Simulation summary

| Compound | Symmetry | System | Theory | Remark | Result |
|---|---|---|---|---|---|
| gas-phase ion-pair formation e⁻ + Ru(CO)(tBu-dad) → Ru(tBu-dad)⁻ + CO⁺ + e⁻ | - | tBu-dad: 1,4-di-tert-butyl-1,4-diazabutadiene | B2GP-PLYP-D3(BJ)//ωB97X-D3(BJ) | not checked against measurements; a ground state's spin is unsure | thermochemical threshold at 0 K 16.29 eV |
| amorphous Ga-Zn mixed oxide with a molar Ga-to-Zn ratio of 1:2 | - | O atom (bonded to 4 Zn; 4.00 Å from the defect) at interstitial H (charge -1; as a hydroxyl; nearest metals Zn at 2.2 Å, Zn at 2.4 Å, Zn at 2.4 Å, Zn at 2.4 Å and Zn at 2.7 Å) | LAK on r2SCAN geometries | such values missed their lab check; a learned potential made the glass; metals trap two of the electrons, and in HSE06 such forms are almost never as stable as charge +1; includes a lasting rearrangement of the glass | C_Q(¹⁷O) 3.45 MHz |
| free-standing (001) slab of polar orthorhombic (Pca21) ZrO2 with 6 cation layers | - | polar c axis, 1×2 cell, 2 OH⁻ on the P+ face and 2 H⁺ on the P− face, 1 Be_Zr + 1 V_O per 53 Å² cell, Be in the outermost cation layer of the P− face | r2SCAN on r2SCAN+rVV10 geometries | not checked against measurements; sensitive to the arrangement of H | change in vacuum-level discontinuity on dopant incorporation (surface with positive polarization charge minus surface with negative polarization charge) -0.33 eV |
| Ge(001) 2×1 surface without co-adsorbates | - | reaction SH* → S* + H* (decomposition of an adsorbed fragment; the group's H moves to a surface Ge atom that is bonded to its site, and its S atom bonds to a surface Ge atom that is two bonds from its site) at neighbouring atoms of two dimers in one row (Ge-SH and Ge-H), 2.56 nm² slab cell | RPBE//r2SCAN+rVV10 | not checked against measurements; a state with two lone dangling bonds may have a lower, spin-polarized form | E_rxn 0.38 eV |
| uncoated beta-Ga2O3(010) | - | ordered monolayer of the thiol C6H6S (R-SH → RS* + H*, R = phenyl, H* on a surface anion) | rev-vdW-DF2 | not checked against measurements; the uncoated surface has a lower, rebuilt form; a small difference, which magnifies errors | energy change per molecule added on taking the packing density from 1.46 to 2.91 per nm² (negative if energy is released) -2.1 eV; energy change per molecule added on taking the packing density from 2.91 to 4.37 per nm² (negative if energy is released) -1.5 eV |
| dissociation of adsorbed Ti(CH3)Cl3 into adsorbed Ti(CH2)Cl3 and H on the Cl-covered, Al-terminated Al3Ti(110) surface (10.0 Cl nm⁻²) | - | simulation cell of 1.4 nm² in the surface plane | optB88-vdW//rev-vdW-DF2 | the same calculation in rev-vdW-DF2 missed its lab check on clean surfaces' barriers; the surface itself rearranges; an adsorbed state may be short-lived; the layer has a lower arrangement that the search missed; the layer rearranges into a higher form than its reference, and a lower one may exist; may include a further rebuilding of the surface; a lower path may have been missed | transition-state energy relative to the adsorbed reactant 2.29 eV |
| first transition state (TS1) for aqueous Si-O scission in the SiO2 model cluster Si(OH)3-OSi(OSiH3)3 by HF in the presence of H3O⁺ | - | 3 further explicit waters, etchant at 1 mol/L, its parts already together, associative path; at this point: Si-F forms and H transfer | B3LYP-D4/C-PCM | - | Si–O distance to the leaving group 1.635 angstrom; abs(ν_imag) 191 1/cm; r(Si–F, forming) 2.123 angstrom; angle of the bond being formed to the leaving-group bond 82 degrees |
| CH2CN adsorbed on Al/Cu-terminated η2-CuAl(001) (axes b < c < a) | - | - | RPBE//rev-vdW-DF2 | the same calculation in rev-vdW-DF2 missed its lab check | formation energy relative to CH4(g), NH3(g) and H2(g) 2.81 eV |
| clean Pt(111) | - | reaction Et* + H* → C2H6 (ligand's removal by adsorbed hydrogen; following C2H6 → Et* + H*), 1.07 nm² slab cell | r2SCAN+rVV10 | its electronic state is in doubt | TS distance between the H and C atoms that become bonded 1.47 angstrom; length of the shortest of 3 scissile H–Pt bonds in the TS geometry 2.17 angstrom; length of the longest of 3 scissile H–Pt bonds in the TS geometry 4.18 angstrom; d(C–Pt) at the TS (bond cleaved) 2.26 angstrom; νi(TS), lower bound 918 1/cm |
| HZO (HfZrO4) | Pc | Sr_{Hf}–C_{O} complex, polar orthorhombic phase, Hf and Zr in alternate (001) planes, charge -2, on the O site with 2 Hf at 2.12 to 2.24 Å and 2 Zr at 2.15 to 2.26 Å, atom: Hf with 6 O at 2.03 to 2.27 Å and 1 C at 2.11 Å, 2.1 Å from the defect | PBEsol ΔSCF on r2SCAN geometries | such values missed their lab check, which had only other elements; the frozen core may make Hf's shifts 10 to 20% too large | Hf 4f core-level binding energy shift from the defect-free crystal -1.12 eV |
| hexagonal IrAl3 | P63/mmc | mode I cleavage on (10-10), Na3As-type structure, cleaved through a shared atomic plane, Al-terminated on both sides | r²SCAN | not checked against measurements | relaxed work of separation W_sep in the 1×1 surface cell (both surfaces combined) 2.56 J/m2 |
| the third transition state in the aqueous cleavage of the Si-O bond of Si(NH2)2(OH)-OSiH3 (a cluster model of silicon oxynitride) by two HF | - | 3 further explicit waters, etchant at 1 mol/L, its parts already together, associative path; at this point: Si-O forms and H transfer | B3LYP-D4/C-PCM | - | Si–O distance to the leaving group 1.655 angstrom; abs(ν_imag) 63 1/cm; r(Si–O, forming) 2.689 angstrom; angle of the bond being formed to the leaving-group bond 80 degrees |
| O vacancy near the interface of amorphous Al2O3 on monolayer WSe2 | - | depth 1.7 Å in a-Al2O3 from interface 1, 3-fold Al-coordinated site, EF = EV(1L-WSe2), O2 molecule as reference | r2SCAN+rVV10 | one site in one model; not converged with the cell's size; a lower structure may be missing; not checked against measurements | formation energy, charge state +2 5.68 eV |
| shorted metal-ferroelectric-metal structure of Pca2_1 ZrO2(001) with Zr-terminated ZrB2(0001) as top and bottom electrodes | - | monodomain ferroelectric 8 cation layers thick, AlB2-phase ZrB2 strained to be commensurate with it, sharp interfaces, zero of polarization at cubic fluorite | r2SCAN+rVV10 | this method missed its lab check; includes any change in the interface's bonding | n-type Schottky barrier for P away from the electrode relative to P toward it 0.40 eV; effective interfacial screening length 0.035 angstrom |
| H-terminated 4H-SiC(000-1) (one H per surface C atom) | - | etch step (*Si)CH3 + H(g) → *Si• + CH4(g) (H• breaking the last C-Si back bond, from the C side; once the site has reacted with 2 H2), periodic slab with a lateral area of 0.98 nm² | transition-state theory on r2SCAN+rVV10 | this method missed its lab check on barriers; a lower path may exist; on the hexagonally stacked one of this polytype's two terraces; semilocal DFT tends to lower or remove radicals' barriers | base-10 logarithm of the reaction rate in s⁻¹ per unoccupied site, starting from the gaseous reactant at 1 Torr and 25 °C 2.1; base-10 logarithm of the reaction rate in s⁻¹ per unoccupied site, starting from the gaseous reactant at 1 Torr and 250 °C 3.5; base-10 logarithm of the reaction rate in s⁻¹ per unoccupied site, starting from the gaseous reactant at 1 Torr and 600 °C 4.3 |
| Ge dangling bond bonded to two Si atoms and one Ge atom near the interface between SiO2 and fully relaxed Si0.25Ge0.75(001) | - | 0.9 Å into the Si0.25Ge0.75 from interface 1, total charge 0, reaction: Ge-H + H′2 → Ge-H′ + HH′ | RPBE + transition-state theory with a kT/h prefactor | one path at one site in one model; the same calculation in HSE06 missed its lab check | base-10 logarithm of the zero-point-corrected forward rate in s⁻¹ at 125 °C -23.8; base-10 logarithm of the zero-point-corrected forward rate in s⁻¹ at 400 °C -8.6 |